Simulation summary

| Crystal | Symmetry | Case | Method | Remark | Result |
|---|---|---|---|---|---|
| hexagonal NaAuF2 | P6_3/mmc, no. 194 | - | vdW-DF | without LO-TO splitting | highest-frequency Γ mode without LO–TO splitting 368 cm⁻¹ |
| hexagonal Ti4GaC2S | P-6m2, no. 187 | - | DFT (PBEsol) | - | C33 312.2 GPa; C44 137.0 GPa; Poisson's ratio νH in the Hill approximation 0.189; polycrystalline P-wave velocity 8.121 km s⁻¹; polycrystalline transverse sound velocity 5.030 km s⁻¹; elastic Debye temperature θD 707.1 K |
| InAl6Sb3As4 | C2/m | at 4 GPa | DFT (PBEsol) | - | near-Fermi-level density of states (DOS, window half-width ≈ 0.4 eV) 0.346 states/eV per atom |
| trigonal SrGa2Ge2O8 | P-3, no. 147 | - | DFT (PBEsol) | doubtful | hole effective mass (harmonic mean over directions) 5.482 mₑ |
| tetragonal ordered Ge0.25Si0.75 | P-4m2, no. 115 | (001) biaxial strain, ε = -0.75% | DFT (r2SCAN) | - | ε⊥ (normal to the (001) plane) 0.547 % |
| GeP2 | Pa-3 | at 16 GPa | vdW-DF3-opt2 | - | cell volume per atom 15.4 Å^3/atom |
| LiAlGe | F-43m | - | AM05 | - | polycrystalline P-wave velocity 6.321 km s⁻¹; polycrystalline transverse sound velocity 4.025 km s⁻¹; elastic Debye temperature θD 503.6 K |
| trigonal Ba2SrS3 | P-3m1, no. 164 | - | MACE-MPA-0 (machine-learned potential) | - | C44 31.96 GPa; Poisson's ratio νH in the Hill approximation 0.245; polycrystalline P-wave velocity 4.484 km s⁻¹; polycrystalline transverse sound velocity 2.606 km s⁻¹; elastic Debye temperature θD 271.8 K |